First-principles data

## Hg6As2Br2Cl (P-1, #2)
r2SCAN+rVV10 results
states at the Fermi level: 0.10 per eV per atom

## MnRhAs2 (Pmn2_1, #31)
r2SCAN results
states at the Fermi level: 0.38 per eV per atom

## Ti3Te5 (P-1, #2)
r2SCAN+rVV10 results
states at the Fermi level: 0.48 per eV per atom

## Y5Al (P4/mmm, #123)
r2SCAN results
states at the Fermi level: 0.76 per eV per atom

## ScNbH4 (P4/mmm, #123)
r2SCAN results
states at the Fermi level: 0.27 per eV per atom

## Rh2AuZn9 (P4/mmm)
r2SCAN results
states at the Fermi level: 0.28 per eV per atom

## HfTaCAs (P-6m2, #187)
r2SCAN results
states at the Fermi level: 0.15 per eV per atom

## RhPdZnGa (P4mm, #99)
r2SCAN results
states at the Fermi level: 0.30 per eV per atom